Q: What does ωB97M-V//r2SCAN+rVV10 give for the etch step (*O)2SiF(OH) + HCl(g) → (*O)2SiClF + H2O(g) (HCl replacing OH) on a-SiO2 with 4.1 OH/nm² (Si site with initial d(Si–F) = 1.59 Å and d(Si–O) = 1.59, 1.61, 1.63 Å, 1.45 nm² supercell) (remark: not checked against measurements; one patch of a glass that a learned potential made; one site of one small amorphous model; the reference surface relaxed to a lower form; the surface is metastable, as it has a lower form)?
A: The pre-reaction adsorption energy, negative for a bound state is -0.31 eV, the energy change of reaction, separated reactants to products after desorption is 0.29 eV, the E(adsorbed products) − E(separated reactants) is -0.23 eV and the desorption energy of the volatile product is 0.52 eV.